* the aqueous cleavage of the Ti-O bond of Ti(OH)3-OSi(OH)3 (a cluster model of a silicate of Ti) by acid hydrolysis with H3O⁺, 3 further explicit waters, etchant at 1 mol/L, hydrolysis: PBE0-D3(BJ)/SMD//B3LYP-D4 (remark: this method missed its lab check; the change with temperature is unreliable; the metal has fewer neighbors than in many solids, so may react far more easily than its film; the metal may hold too few waters; ωB97M-V's barriers on metals are below measured ones; forms with a further bridge, which can be much lower, were left out) log10 of the Eyring rate per bond in s⁻¹ (80 °C, 1 mol/L of etchant) 6.1, log10 of the Eyring rate per bond in s⁻¹ (160 °C, 1 mol/L of etchant) 5.3
* aqueous cleavage of the Si-H bond of Si-H at a corner of a ten-atom cage cut from silicon and capped with H, as on a (111) face (a cluster model of silicon) by water (helped by H3PO4), 3 additional explicit water molecules, 1 M etchant, associative mechanism: ωB97M-V/C-PCM//B3LYP-D4 (remark: this method missed its lab check; the change with temperature is unreliable) log10 of the Eyring rate per bond in s⁻¹ (80 °C, 1 mol/L of etchant) -14.4, log10 of the Eyring rate per bond in s⁻¹ (160 °C, 1 mol/L of etchant) -11.4
* Hf–N bond scission by H3PO4(aq) in the HfF3-NH2 cluster model of an oxidized Hf nitride surface, 3 extra explicit H2O, [etchant] = 1 M, incoming ligand coordinates to the metal first: PBE0-D3(BJ)/SMD//B3LYP-D4 (remark: this method missed its lab check; the change with temperature is unreliable; the metal has fewer neighbors than in many solids, so may react far more easily than its film; the metal may hold too few waters; ωB97M-V's barriers on metals are below measured ones) log10 of the Eyring rate per bond in s⁻¹ (80 °C, 1 mol/L of etchant) 4.5, log10 of the Eyring rate per bond in s⁻¹ (160 °C, 1 mol/L of etchant) 5.9
* aqueous cleavage of the Si-N bond of SiCl(OH)2-NHSiH3 (a cluster model of nitride with leftover Cl) by F⁻, 3 additional explicit water molecules, 1 M etchant, associative mechanism: LC-ωPBE-D3(BJ)/SMD//B3LYP-D4 (remark: this method missed its lab check; the change with temperature is unreliable; ωB97M-V's Si-N barriers are far below those from measured etch rates) log10 of the Eyring rate per bond in s⁻¹ (80 °C, 1 mol/L of etchant) 0.2
* breaking of the Si-N bond of Si(OSiH3)3-NHSiH3 by a pair of HF in water (silicon oxynitride cluster model), 3 extra explicit H2O, [preassociated etchant] = 1 M, associative mechanism: LC-ωPBE-D3(BJ)/SMD//B3LYP-D4 (remark: this method missed its lab check; the change with temperature is unreliable; ωB97M-V's Si-N barriers are far below those from measured etch rates) log10 of the Eyring rate per bond in s⁻¹ (80 °C, 1 mol/L of preassociated etchant) 4.0
* reaction of HF with VO(OH)2–OVO(OH)2 (model compound for V2O5) that cleaves the V–O linkage in aqueous solution, 3 extra explicit H2O, [etchant] = 1 M, incoming ligand coordinates to the metal first: PBE0-D3(BJ)/SMD//B3LYP-D4 (remark: this method missed its lab check; the change with temperature is unreliable; the metal has fewer neighbors than in many solids, so may react far more easily than its film; the metal may hold too few waters; ωB97M-V's barriers on metals are below measured ones; forms with a further bridge, which can be much lower, were left out) log10 of the Eyring rate per bond in s⁻¹ (80 °C, 1 mol/L of etchant) 4.0
* the aqueous oxidation of the Si-C bond of Si(OSiH3)(OH)2-CH3 (a cluster model of a low-k organosilicate) by H2O2, 3 further explicit waters, etchant at 1 mol/L, multistep oxidation: r²SCAN-D4/SMD//B3LYP-D4 (remark: this method missed its lab check; the change with temperature is unreliable) log10 of the Eyring rate per bond in s⁻¹ (80 °C, 1 mol/L of etchant) -5.6
* breaking of the Hf-O bond by HF(aq) in hafnium silicate modeled as the cluster Hf(OSiH3)2(OH)-OSiH3, 3 extra explicit H2O, [etchant] = 1 M, incoming ligand coordinates to the metal first: LC-ωPBE-D3(BJ)/SMD//B3LYP-D4 (remark: this method missed its lab check; the change with temperature is unreliable; the metal has fewer neighbors than in many solids, so may react far more easily than its film; the metal may hold too few waters; ωB97M-V's barriers on metals are below measured ones; forms with a further bridge, which can be much lower, were left out) log10 of the Eyring rate per bond in s⁻¹ (80 °C, 1 mol/L of etchant) 3.5